Task: estimate the r2SCAN result for orthorhombic Sn₂GaGd in #63.
Answer: magnetization M 0.0 μ_B/atom

Task: estimate the HSE06 result for orthorhombic magnesium antimonate (MgSb₂O₆) in #60.
Answer: magnetization M 0.0 μ_B/atom

Task: estimate the r2SCAN result for cubic GaFe₁₀B₃ in #225.
Answer: magnetization M 1.7 μ_B/atom

Task: estimate the r2SCAN result for LuRuGe2 in Pbam.
Answer: magnetization M 0.0 μ_B/atom

Task: estimate the r2SCAN+rVV10 result for orthorhombic HgNa₂Te₂ in #72.
Answer: magnetization M 0.0 μ_B/atom

Task: estimate the r2SCAN result for orthorhombic HfY₃N₄ in #65.
Answer: magnetization M 0.0 μ_B/atom

Q: What does r2SCAN give for HfZn3Ga3 in R-3m?
A: The magnetization M is 0.0 μ_B/atom.

Task: estimate the r2SCAN result for Ruddlesden-Popper Co₂K₃F₇.
Answer: magnetization M 0.0 μ_B/atom

Task: estimate the r2SCAN+rVV10 result for monoclinic potassium hexafluoroyttrate (K₃YF₆) in #14.
Answer: magnetization M 0.0 μ_B/atom

Task: estimate the r2SCAN result for Sr2CuNiN2 in P21/m.
Answer: magnetization M 0.0 μ_B/atom

Q: What does r2SCAN give for orthorhombic Mn₂NiS₄ in #74?
A: The magnetization M is 0.9 μ_B/atom.

Task: estimate the r2SCAN+U result for Fe3O2(BO3) in Pbam.
Answer: magnetization M 0.0 μ_B/atom

Task: estimate the r2SCAN result for tetragonal Zn₅V₄ in #139.
Answer: magnetization M 0.0 μ_B/atom

Task: estimate the HSE06 result for rhombohedral VSc₃O₆ in #148.
Answer: magnetization M 0.2 μ_B/atom

Task: estimate the r2SCAN result for tetragonal Mn₂YGe₂ in #139.
Answer: magnetization M 0.0 μ_B/atom

Task: estimate the HSEsol result for orthorhombic CdMg₂TeSe₂ in #36.
Answer: magnetization M 0.0 μ_B/atom

Q: What does r2SCAN give for monoclinic Ga₃IrTm₂ in #8 (remark: 4f moments left out)?
A: The magnetization M is 0.0 μ_B/atom.

Q: What does r2SCAN give for cubic sodium hydride (NaH) in #225?
A: The magnetization M is 0.0 μ_B/atom.

Task: estimate the r2SCAN result for ErCr4Al8 in I4/mmm (remark: 4f moments left out).
Answer: magnetization M 0.0 μ_B/atom

Task: estimate the r2SCAN+U result for tetragonal Cr₄RbO₈ in #87.
Answer: magnetization M 0.7 μ_B/atom

Q: What does r2SCAN give for trigonal SnLi₂N₂ in #164?
A: The magnetization M is 0.0 μ_B/atom.

Q: What does r2SCAN+rVV10 give for orthorhombic SiSeS in #46?
A: The magnetization M is 0.0 μ_B/atom.

Task: estimate the PBEsol result for rhombohedral Mo₆NaSe₈ in #148.
Answer: magnetization M 0.0 μ_B/atom

Q: What does r2SCAN give for rhombohedral Tl₆TeO₁₂ in #148?
A: The magnetization M is 0.0 μ_B/atom.

Q: What does r2SCAN give for orthorhombic SnRh₂ in #62 (remark: the magnetic order is undecided)?
A: The magnetization M is 0.1 μ_B/atom.

Q: What does r2SCAN+rVV10 give for orthorhombic CaLiSb in #62?
A: The magnetization M is 0.0 μ_B/atom.

Q: What does r2SCAN give for tetragonal TiCa₂O₄ in #139?
A: The magnetization M is 0.0 μ_B/atom.

Q: What does r2SCAN give for WC-type niobium mononitride?
A: The magnetization M is 0.0 μ_B/atom.

Q: What does r2SCAN+D4 give for orthorhombic C₂ONSF in #29?
A: The magnetization M is 0.0 μ_B/atom.

Task: estimate the r2SCAN result for Fe2TaAl in P4/mmm.
Answer: magnetization M 0.0 μ_B/atom

Q: What does r2SCAN+U give for rhombohedral TiFeBiSrO₆ in #146?
A: The magnetization M is 0.0 μ_B/atom.

Task: estimate the r2SCAN+rVV10 result for monoclinic HfCeF₇ in #4 (remark: the magnetic order is undecided).
Answer: magnetization M 0.1 μ_B/atom